When wurtzite Al0.75Sc0.25N with Gd on 16.7% of the cation sites (stress-free, one quasi-random Al28Sc12Gd8N48 cell, single domain) is calculated with HSE06 hybrid DFT (remark: not checked against measurements), the C11 is 259 GPa, the C12 is 137 GPa, the C13 is 125 GPa, the C33 is 201 GPa and the C44 is 87 GPa.